When the transition state of the gas-phase ligand exchange SiH2F2 + SiH4 → SiH3F + SiH3F (singlet path) is calculated with ωB97X-D3(BJ), the absolute value of the imaginary frequency is 223 1/cm, the length of the additional Si–Si bond between the two reactants is 2.77 angstrom, the Mayer bond order of the additional Si–Si bond between the two reactants is 0.22 and the net charge of the first reactant fragment from Hirshfeld population analysis is -0.09 e.
When the transition state of the gas-phase insertion VOCl3 + SiF2 → VO(SiClF2)Cl2 (singlet path) is calculated with ωB97X-D3(BJ), the absolute value of the imaginary frequency is 111 1/cm and the net charge of the first reactant fragment from Hirshfeld population analysis is 0.03 e.
When the transition state of the gas-phase abstraction NbH3Cp2 + NH2 → NbH2Cp2 + NH3 (doublet path) is calculated with ωB97X-D3(BJ), the absolute value of the imaginary frequency is 112 1/cm, the net charge of the first reactant fragment from Hirshfeld population analysis is 0.05 e and the net spin population on the first reactant fragment is 0.14.
When the transition state of the gas-phase silylation Ni(CH2CHCH2)Cp + SiHCl3 → Ni(SiCl3)Cp + CH3CHCH2 (on the S = 0 spin surface) is calculated with ωB97X-D3(BJ), the absolute value of the imaginary frequency is 748 1/cm, the Ni–H bond length (additional bond between the reactants) is 1.42 angstrom, the Ni–H Mayer BO (additional inter-reactant bond) is 0.63, the C–Si bond length (additional bond between the reactants) is 2.93 angstrom, the C–Si Mayer BO (additional inter-reactant bond) is 0.15 and the net charge of the first reactant fragment from Hirshfeld population analysis is 0.10 e.
We ran ωB97X-D3(BJ) on the activated complex in the gas-phase abstraction reaction of SiCl(CH3)3 with atomic bromine that yields SiCl(CH2)(CH3)2 and HBr (doublet-state reaction) and found that its absolute value of the imaginary frequency is 82 1/cm, its net charge of the first reactant fragment from Hirshfeld population analysis is 0.14 e and its net spin population on the first reactant fragment is 0.86.
When the HfCl3F + HF → HfCl2F2 + HCl TS (protolysis, gas phase) (on the S = 0 spin surface) is calculated with ωB97X-D3(BJ), the absolute value of the imaginary frequency is 458 1/cm and the net charge of the first reactant fragment from Hirshfeld population analysis is 0.03 e.
We ran B3LYP-D4/C-PCM on the first transition state in the aqueous cleavage of the Hf-O bond of Hf(OH)3-OZr(OH)3 (a cluster model of doped or mixed HfO2) by H3PO4 (3 further explicit waters, etchant at 1 mol/L, a path on which the metal first binds the new group; at this point: Hf-O forms) and found that its absolute value of the imaginary frequency is 74 1/cm.
When the transition state of the gas-phase abstraction Cu(P(CH3)3)(acac) + Cl → Cu(CH3C(O)CHC(CH2)O)(P(CH3)3) + HCl (doublet path; acac: acetylacetonate) is calculated with ωB97X-D3(BJ), the absolute value of the imaginary frequency is 889 1/cm, the net charge of the first reactant fragment from Hirshfeld population analysis is 0.22 e and the net spin population on the first reactant fragment is 0.58.